Simulation summary

* reaction Ti(CH3CH(CH3)O)2* → TiO(CH3CH(CH3)O)* + CH3CHCH3* on N/Ti-terminated TiN(100): optB88-vdW//rev-vdW-DF2 (remark: this method puts whole depositions too far uphill) ΔEr (each adsorbed species calculated separately) -0.32 eV
* reaction Cu(P(CH3)3)(Cp)* + O* → Cu(cyclo[CCHCHCHCH])(P(CH3)3)* + OH* on Cu(111): RPBE//rev-vdW-DF2 (remark: this method puts whole depositions too far uphill; an adsorbate's ring lies on the surface, and has nearly left its metal) ΔEr (each adsorbed species calculated separately) -0.37 eV
* reaction SiOCH(CH3)2* → CH3CH(CH3)O* + Si* on Si/Ti-terminated C54-TiSi2(131) (axes a < b < c): optB88-vdW//rev-vdW-DF2 (remark: not checked against measurements) ΔEr (each adsorbed species calculated separately) -0.46 eV
* otherwise bare AlSb(110), reaction CH3* + H* → CH4(g) (recombinative desorption) at two top atoms that face each other across a trough (Al-CH3 and Sb-H), 1.61 nm² supercell: RPBE//r2SCAN+rVV10 (remark: not checked against measurements) reaction energy including product desorption -0.93 eV, surface reaction energy excluding product desorption -0.80 eV, desorption energy of the gaseous product -0.13 eV